Computed values

PBE bands corrected to HSE06 with PBE electron-phonon scattering, in energy-diffusion and device equations predicts that a 32-micron zincblende GaN film with a doping level of 2 x 10^15 cm^-3 has a breakdown voltage of 2800 V. Quantum ESPRESSO (PBE) gives 7 µm of 3C-AlGaN2, doped to 2e15 cm⁻³ a breakdown voltage of 1410 V, a log₁₀ tunnelling current density at breakdown of -8.29 A/cm², a field at which the electron impact ionization coefficient reaches 10⁴ cm⁻¹ of 3.22 MV/cm and a hole impact-ionization threshold E_th of 3.75 eV. VASP (mBJ) gives a 20-micron zincblende BN film with a doping level of 2 x 10^15 cm^-3 a breakdown voltage of 7550 V, a field at which the electron impact ionization coefficient reaches 10⁴ cm⁻¹ of 7.57 MV/cm and a hole impact-ionization threshold E_th of 7.50 eV. Quantum ESPRESSO (PBE) gives 20 µm of 2H-C, doped to 2.8e16 cm⁻³ a breakdown voltage of 1060 V, an electron drift velocity at the onset of breakdown of 1.47 10⁷ cm/s and a hole impact-ionization threshold E_th of 6.40 eV. VASP (mBJ) predicts that ZB-SiC of thickness 7 µm with 1 × 10¹⁶ dopants per cm³ has a breakdown voltage of 600 V and a hole impact-ionization threshold E_th of 3.68 eV. VASP (PBE) gives 1 µm of AlSb, doped to 1e15 cm⁻³ a breakdown voltage of 27.4 V, an electron drift velocity at the onset of breakdown of 0.610 10⁷ cm/s and an E(α_p = 10⁴ cm⁻¹) of 0.304 MV/cm. VASP (mBJ) gives a 20-micron zincblende BN film with a doping level of 2.5 x 10^15 cm^-3 a breakdown voltage of 7450 V, a field at which the electron impact ionization coefficient reaches 10⁴ cm⁻¹ of 7.57 MV/cm and a hole impact-ionization threshold E_th of 7.50 eV. VASP (mBJ) predicts that 0.96 µm of Al3GaAsSb3, doped to 1e15 cm⁻³ has a breakdown voltage of 31.8 V, an electron ionisation threshold energy of 2.72 eV and an electron drift velocity at the onset of breakdown of 0.471 10⁷ cm/s. diode avalanche simulation with ionisation coefficients from HSE06-matched PBE bands and PBE phonons gives GaAs (thickness 0.6 µm, doping 3e16 cm⁻³) a breakdown voltage of 19.6 V. diode avalanche simulation with ionisation coefficients from HSE06-matched PBE bands and PBE phonons predicts that In4AsP3 with a thickness of 0.8 µm and a doping concentration of 1 × 10¹⁵ cm⁻³ has a breakdown voltage of 35.5 V. VASP (mBJ) gives Al4AsSb3 (thickness 1.4 µm, doping 3e16 cm⁻³) a breakdown voltage of 35.9 V, an electron ionisation threshold energy of 2.79 eV and an electron drift velocity at the onset of breakdown of 0.553 10⁷ cm/s. VASP (mBJ) gives InP (thickness 1.4 µm, doping 3e16 cm⁻³) a breakdown voltage of 54.2 V, a log₁₀ tunnelling current density at breakdown of -13.3 A/cm², an electron ionisation threshold energy of 3.29 eV, an electron drift velocity at the onset of breakdown of 0.533 10⁷ cm/s and an E(α_p = 10⁴ cm⁻¹) of 0.437 MV/cm. VASP (mBJ) gives 0.65 µm of GeSi, doped to 1e15 cm⁻³ a breakdown voltage of 20.9 V, an electron drift velocity at the onset of breakdown of 0.786 10⁷ cm/s and an E(α_p = 10⁴ cm⁻¹) of 0.316 MV/cm. VASP (mBJ) predicts that Al3InP4 with a thickness of 0.7 µm and a doping concentration of 1 × 10¹⁵ cm⁻³ has a breakdown voltage of 53.2 V and an electron ionisation threshold energy of 3.56 eV. VASP (PBE) gives Al3GaSb4 with a thickness of 1.55 µm and a doping concentration of 1 × 10¹⁵ cm⁻³ a breakdown voltage of 32.9 V, a log₁₀ tunnelling current density at breakdown of -10.8 A/cm², an electron ionisation threshold energy of 2.31 eV and an electron drift velocity at the onset of breakdown of 0.512 10⁷ cm/s. Quantum ESPRESSO (PBE) gives 1 × 10¹⁶ cm⁻³ doped 4H-Ga3InN4 with a thickness of 10 µm a breakdown voltage of 180 V, a log₁₀ tunnelling current density at breakdown of 4.46 A/cm² and a hole impact-ionization threshold E_th of 1.44 eV. VASP (mBJ) gives a 6 µm 4H-BP drift layer doped at 2×10¹⁵ cm⁻³ a breakdown voltage of 614 V, a field at which the electron impact ionization coefficient reaches 10⁴ cm⁻¹ of 1.34 MV/cm and an electron drift velocity at the onset of breakdown of 0.865 10⁷ cm/s. VASP (PBE) gives Al3InAs4 with a thickness of 0.66 µm and a doping concentration of 1 × 10¹⁵ cm⁻³ a breakdown voltage of 29.2 V, a log₁₀ tunnelling current density at breakdown of -10.4 A/cm² and an E(α_p = 10⁴ cm⁻¹) of 0.480 MV/cm. VASP (mBJ) gives a 20 µm 4H-B2AsP drift layer doped at 7×10¹⁵ cm⁻³ a breakdown voltage of 600 V, a maximum electric field at breakdown of 1.23 MV/cm and a field at which the electron impact ionization coefficient reaches 10⁴ cm⁻¹ of 1.41 MV/cm.